First-principles data

DFT-HSE06 predicts that a K_Zr center in zircon (ZrSiO₄) (remark: this charge state isn't settled) has a nearest-neighbour K–O distance, charge state +1 of 2.36 Å, a K off-site displacement, q = +1 of 0.35 Å, a nearest-neighbour K–O distance, charge state -1 of 2.29 Å, a K off-site displacement, q = -1 of 0.20 Å, a nearest-neighbour K–O distance, charge state -3 of 2.34 Å and a K off-site displacement, q = -3 of 0.00 Å.
DD-RSH-CAM predicts that a Kᵢ center in hafnon (HfSiO₄) (remark: this charge state isn't settled) has a nearest-neighbour K–O distance, charge state -1 of 2.17 Å.
DD-RSH-CAM predicts that interstitial K in alpha-MoO3 [Pnma] (remark: this charge state isn't settled) has a nearest-neighbour K–O distance, charge state -1 of 2.20 Å.
DFT-r2SCAN gives a K_Ta center in B-Ta₂O₅ (remark: this charge state isn't settled) a nearest-neighbour K–O distance, charge state -4 of 2.31 Å and a K off-site displacement, q = -4 of 0.11 Å.
DD-RSH-CAM predicts that a Kᵢ center in monoclinic HfO₂ has a nearest-neighbour K–O distance, charge state +1 of 2.21 Å and a nearest-neighbour K–O distance, charge state 0 of 2.24 Å.
DFT-HSE06 predicts that a Kᵢ center in bixbyite In₂O₃ [Ia3̄] has a nearest-neighbour K–O distance, charge state +1 of 2.41 Å.
DD-RSH-CAM predicts that a K_Si center in Si₂ON₂ [Cmc2₁] has a nearest-neighbour K–O distance, charge state -1 of 2.29 Å, a K off-site displacement, q = -1 of 2.58 Å, a nearest-neighbour K–O distance, charge state -2 of 2.30 Å, a K off-site displacement, q = -2 of 2.19 Å, a nearest-neighbour K–O distance, charge state -3 of 2.29 Å and a K off-site displacement, q = -3 of 2.12 Å.
DFT-HSE06 gives K incorporated on the Zn sublattice in wurtzite ZnO a nearest-neighbour K–O distance, charge state 0 of 2.38 Å, a K off-site displacement, q = 0 of 0.14 Å, a nearest-neighbour K–O distance, charge state -1 of 2.37 Å and a K off-site displacement, q = -1 of 0.17 Å.
DFT-r2SCAN predicts that a Kᵢ center in rhombohedral TiBaO₃ (remark: this charge state isn't settled) has a nearest-neighbour K–O distance, charge state 0 of 2.20 Å.
DFT-r2SCAN gives a Kᵢ center in alpha-quartz SiO₂ [P3₂21] a nearest-neighbour K–O distance, charge state +1 of 2.44 Å.
DD-RSH-CAM predicts that a Kᵢ center in hexagonal La₂O₃ [P3̄m1] (remark: this charge state isn't settled) has a nearest-neighbour K–O distance, charge state +1 of 2.48 Å and a nearest-neighbour K–O distance, charge state -1 of 2.45 Å.
DFT-HSE06 predicts that a K_Al center in alpha-Al₂O₃ [R3̄c] (remark: this charge state isn't settled) has a nearest-neighbour K–O distance, charge state -2 of 2.14 Å and a K off-site displacement, q = -2 of 0.48 Å.